Calculated properties

[HSE06 on r²SCAN geometries] a-InGaZnO (In:Ga:Zn = 10:1:1), O atom (bonded to 4 In at 2.10 to 2.43 Å), sample 3, generated by quenching, no defect introduced (remark: such values missed their lab check; a learned potential made the glass; the sign means little, as η is near 1): quadrupole coupling C_Q of ¹⁷O = -2.76 MHz
[r²SCAN] non-crystalline InGaZnO4, O atom (of a hydroxyl; neighbours In at 2.12 Å (which has 6 O), In at 2.12 Å (6 O); H at 0.963 Å; 0.96 Å from the defect) at an O vacancy holding two H (charge +2; as one H on metal and a hydroxyl; the missing O was bonded to 2 Ga and 1 Zn; nearest metals Ga at 1.8 Å, Ga at 1.9 Å, Zn at 2.5 Å, Zn at 3.9 Å and Ga at 3.9 Å) (remark: such values missed their lab check; a learned potential made the glass; the sign means little, as η is near 1): quadrupole coupling C_Q of ¹⁷O = -7.47 MHz, field-gradient asymmetry η = 0.89
[harmonic transition-state theory on RPBE//rev-vdW-DF2] SiBr3CH3* → SiBr3* + CH3* on the Si-terminated (10-11) surface of hexagonal MoSi2 (remark: the surface itself rearranges): log10 of the backward rate constant in s⁻¹ (300 °C, per site at unit coverages) = -0.8
[r²SCAN+rVV10] polar orthorhombic (Pca21) Hf0.5Zr0.5O2 with Sr on 3.12% of the cation sites and compensating vacancies on 1.56% of the O sites, coherently strained (001) film, -3% biaxial, disorder represented by one Zr16Hf15SrO63 quasirandom cell, single ferroelectric domain, 1-axis long, 3-axis parallel to the fluorite-referenced polarization (remark: not checked against measurements): piezoelectric constant e31 = -0.53 C/m², piezoelectric constant e32 = -2.01 C/m², piezoelectric constant e15 = 0.02 C/m², piezoelectric constant e24 = 0.78 C/m²
[rev-vdW-DF2] the reaction CH2NH* → CH2N* + H* on Al/Ni-terminated NiAl(110) (remark: this method missed its lab check): activation barrier from the adsorbed reactant = 0.97 eV, energy of the transition state relative to the gas-phase reactant = -0.21 eV
[r²SCAN+rVV10] hydroxylated monoclinic ZrO2(-111) facet bearing 4.5 bridging OH groups per square nanometer, reaction O-[C3H9Si]* + Ru(EtCp)2 → O-Ru(EtCp)* + [C3H9Si]EtCp (Ru(EtCp)2 = bis(ethylcyclopentadienyl)ruthenium) at a full inhibitor layer of (dimethylamino)trimethylsilane (bound by SiMe3(NMe2) + H* → SiC3H9* + C2H7N; 3.0 per nm²), 1.33 nm² periodic slab model (remark: not checked against measurements; from a constrained structure, not a true saddle): transition-state energy (relative to the separated reactants) = 5.84 eV, activation barrier (from the adsorbed state) = 6.43 eV
[B3LYP-D4/C-PCM with no outer waters] [Cu(NH2OH)2(H2O)4]2+ (solvent: water), octahedral, doublet, ligand bound by 1 O on N and 1 amine N, protonated at O on N and amine N; ligand, in any protonation state: hydroxylamine: bond length from Cu to the ligand's O on N = 1.987 Å, bond length from Cu to the ligand's amine N = 2.035 Å, shortest bond length from Cu to water = 2.049 Å, longest bond length from Cu to water = 2.459 Å
[transition-state theory on r²SCAN+rVV10] H-containing amorphous SiBCN (8 at.% H, simulated as Si28B24N54C8H10), reaction B-N + H2 → B-H + H-N of one molecule with one B-N bond, cleaving one typical 1.49 Å bond, attacked B center with 2 N and 1 C ligands, leaving N linked to 1 B and 2 Si, angles to the bond at the leaving atom 104° and 129° (remark: not checked against measurements; the glass is a bond-switching model; other bonds change too; no tunnelling or back reaction): log10 of the prefactor in s⁻¹ (including the zero-point term, 25 °C) = 9.1, log10 of the prefactor in s⁻¹ (including the zero-point term, 400 °C) = 9.3, log10 of the prefactor in s⁻¹ (including the zero-point term, 900 °C) = 9.2
[r²SCAN] silicon [Fd-3m], Si vacancy in the core of the 90° partial dislocation of Shockley type, Burgers vector 1/6⟨112⟩, line along ⟨110⟩, glide plane (111), core structure: glide set, with the single-period reconstruction, one defect per 15.4 Å of line (remark: not checked against measurements): transition level above the bulk valence band (+1/0, in the bulk) = 0.03 eV, transition level above the bulk valence band (0/-1, in the bulk) = 0.56 eV, transition level above the bulk valence band (-1/-2, in the bulk) = 0.70 eV
[ωB97M-V/SMD//B3LYP-D4] first transition state in the aqueous cleavage of the Si-N bond of Si(NHSiH3)(OH)2-NHSiH3 (a cluster model of silicon nitride) by acid hydrolysis with H3O⁺, 3 further explicit waters, etchant at 1 mol/L, associative path; at this point: Si-O forms: Si-N Wiberg bond order (bond to the leaving group) = 0.80, intrinsic atomic orbital charge on the central Si = 1.81 e, intrinsic atomic orbital charge on the leaving N = -1.20 e, Si-O Wiberg bond order (forming bond) = 0.23
[optB88-vdW//rev-vdW-DF2] bond scission of adsorbed CH2CHCC that gives CHCHCC* and H* on molybdenum (111) (remark: not checked against measurements): reaction energy (each species adsorbed separately) = -0.25 eV
[HSE06 (partly with r²SCAN force constants) + T-matrix and Boltzmann transport] β-gallium(III) oxide, zinc substituting for gallium, Ga_tet site, -1 charge state, n_def = 1×10²⁰ cm⁻³, scattering by free carriers not included (remark: the same calculation in r2SCAN missed its lab check on dopants that give free carriers; the longest shear waves are probably too slow): mean phonon-defect scattering rate from the mass change alone (1 THz) = 0.00030 ns⁻¹
[ωB97M-V/C-PCM//B3LYP-D4] Si–O scission in Si(OH)3-OH by NH2O⁻(aq), 3 additional explicit H₂O, etchant at 1 mol L⁻¹, associative reaction path (remark: this method missed its lab check): Gibbs energy of the reactant complex relative to the separated reactants (25 °C) = -39.2 kJ/mol, Gibbs energy of the first transition state relative to the separated reactants (Si-O forms, 25 °C) = 9.6 kJ/mol, Gibbs energy of the intermediate relative to the separated reactants (adduct, 25 °C) = 1.1 kJ/mol, Gibbs energy of the second transition state relative to the separated reactants (Si-O breaks, 25 °C) = 30.9 kJ/mol, Gibbs energy of the product complex relative to the separated reactants (25 °C) = -17.7 kJ/mol
[ωB97M-V//ωB97X-D3(BJ)] gas-phase dissociation PtMe3(OH)⁻ (in loosely held pieces) → PtMe2(OH)⁻ + CH3 (remark: not checked against measurements): dissociation energy at 0 K = 1.70 eV
[GGA-PBEsol] tantalum trialuminide [I4/mmm], single Ta self-diffusion hop by the vacancy mechanism, D0_22 structure, jump vector (0, -1, 0) in fractional coordinates, jump length 3.84 Å (remark: not checked against measurements; another atom leaves its site on the way): energy barrier = 7.56 eV
[LC-ωPBE-D3(BJ)/SMD//B3LYP-D4 with no outer waters and a literature proton hydration energy] proton-assisted ligand exchange of aqueous [WO2(OH)2(H2O)2] with Cl⁻ ([WO2(OH)2(H2O)2] + Cl⁻ + H⁺ ⇌ [WO2Cl(OH)(H2O)2] + H2O) (remark: not checked against measurements, and ωB97M-V/SMD's mean absolute error on binding constants is 8.1 log units): log10 of the equilibrium constant at 25 °C = 6.2
[rev-vdW-DF2//r²SCAN+rVV10] HfF4(100) with one added HfF4 unit, reaction HfCl* + F* + SiCl4(g) → HfCl2* + SiFCl3(g) at the added Hf atom (originally bonded to 6 F), in-plane supercell area: 1.52 nm2 (remark: not checked against measurements): reaction energy of the ligand's uptake = -0.10 eV
[LAK on r²SCAN geometries] a-InGaZnO (In:Ga:Zn = 4:2:3), In atom (bonded to 5 O; 3.36 Å from the defect) at interstitial H (charge +1; as a hydroxyl; nearest metals Zn at 2.3 Å, Zn at 2.6 Å, Zn at 2.7 Å, In at 2.8 Å and In at 2.8 Å) (remark: such values missed their lab check, which had only other elements; a learned potential made the glass; the sign means little, as η is near 1): quadrupole coupling C_Q of ¹¹⁵In = 192 MHz
[r²SCAN] the Σ51 (117)[1-10] symmetric tilt grain boundary in diamond-cubic C (remark: not checked against measurements; a lower structure may exist): grain boundary energy = 3.636 J/m², excess volume per area = 0.28 Å
[HSE] MgO [Fm-3m], N on O's site, charge 0, spin 1/2, about D3d symmetry, nucleus: O with 6 Mg at 2.10 to 2.12 Å, 2.96 Å from the atom with the most spin, mean of 6 alike: principal ¹⁷O hyperfine value (smallest in size) = -1.83 MHz, principal ¹⁷O hyperfine value (middle in size) = -1.84 MHz, principal ¹⁷O hyperfine value (largest in size) = -15.3 MHz, core-polarization part of the isotropic ¹⁷O hyperfine coupling = 3.49 MHz
[rev-vdW-DF2//r²SCAN+rVV10] otherwise clean Ge (001)-2×1 surface with −1.5% in-plane lattice strain, reaction Cl* + H* → HCl(g) (recombinative desorption) at the two atoms of one dimer (Ge-Cl and Ge-H), 2.48 nm² simulation cell (remark: not checked against measurements): reaction energy (to the separated products) = 1.56 eV, reaction energy (to the adsorbed products, before desorption) = 1.32 eV, desorption energy of the gaseous product = 0.25 eV
[optB88-vdW//rev-vdW-DF2] the reaction Ti(CH3)2* + H* → Ti(CH3)* + CH4* on N/Ti-terminated TiN(100) (remark: this method puts whole depositions too far uphill): reaction energy (each species adsorbed separately) = 0.41 eV
[LAK on r²SCAN geometries] a-InGaZnO (In:Ga:Zn = 1:1:2), Zn atom (bonded to 4 O; 3.19 Å from the defect) at interstitial H (charge -1; as H on metal; nearest metals Ga at 1.6 Å, Ga at 2.4 Å, In at 2.4 Å, Zn at 2.5 Å and Zn at 3.2 Å) (remark: such values missed their lab check; a learned potential made the glass; usually not the lowest form at this charge): quadrupole coupling C_Q of ⁶⁷Zn = 21.9 MHz
[ωB97M-V//ωB97X-D3(BJ)] the gas-phase protolysis ZrF4 + HI → ZrF3I + HF: Eckart tunneling factor at the highest transition state (100 °C) = 1, Eckart tunneling factor at the highest transition state (200 °C) = 1, Eckart tunneling factor at the highest transition state (300 °C) = 1, Eckart tunneling factor at the highest transition state (400 °C) = 1